First-principles data

formula, case, functional, remark, result
CH₃CH₂OH* → CH₂CH₂OH* + H* on Ir(111) precovered with 1.9 hfac nm⁻², "1.61 nm² cell, hfac: hexafluoroacetylacetonate", r²SCAN+rVV10//rev-vdW-DF2, the same calculation in rev-vdW-DF2 missed its lab check on clean surfaces' barriers; any barrier to entering the layer is left out, TS energy vs. gas-phase reactant -0.80 eV
bare Ta(110), "ordered monolayer of the sulfonic acid C10H5F17O3S (R-SO3H → RSO3* + ½ H2, R = 1H,1H,2H,2H-perfluorodecyl), 3.26 molecules per nm², 1 per cell", r²SCAN+rVV10 on rev-vdW-DF2 geometries, this kind of calculation missed its lab check; such changes were mostly too negative, ΔWF upon coating -1.56 eV
c-Si, "Sn-C pair (Sn(Si)–Cᵢ), charge -1, Cs symmetry, local vibrational mode: the highest of 4 found about its light atoms", RPBE at r²SCAN's lattice, "the defect has a further local mode, which wasn't calculated", "ω_harm (64-site cell, 1 k-point) 1042 1/cm"
amorphous SrTiO₃ network, "reaction Ti-O + H2 → Ti-H + H-O of one molecule with one Ti-O bond, at one 1.74 Å bond picked as typical, with the attacked Ti bonded to 5 O, and the leaving O to 1 Ti and 3 Sr at angles of 111°, 127° and 142° to the bond, at the transition state", r²SCAN+rVV10, a learned potential made the glass; other bonds change too; reducing the cations instead may be far more favourable; the attacked bond doesn't fully break, net Bader charge of the titanium atom under attack 2.29 e; q_Bader(leaving O) -1.21 e; QTAIM charge of the molecule's attacking H atom -0.46 e; transferred-H Bader charge 0.36 e